Computed values

| Compound | Symmetry | System | Theory | Remark | Substitution energy [eV] |
|---|---|---|---|---|---|
| Sn2S3Se | P3m1 | selenium-site antimony, 1/4 substitution | r2SCAN+D3(BJ) | doubtful: it includes the strain energy of another functional's geometry | 1.93 |
| SnSi5C6 | P3m1 | tin-site aluminum, 1/4 substitution | PBE+D3(BJ) | doubtful: it includes the strain energy of another functional's geometry | -2.16 |
| CsCl-type MgSc | - | magnesium-site lead, 1/16 substitution | PET-MAD-S 1.6 (machine-learned potential) | - | -1.46 |
| TaW2MoN4 | P-3m1 | tantalum-site vanadium, 1/4 substitution | PET-MAD-S 1.6 (machine-learned potential) | - | -0.66 |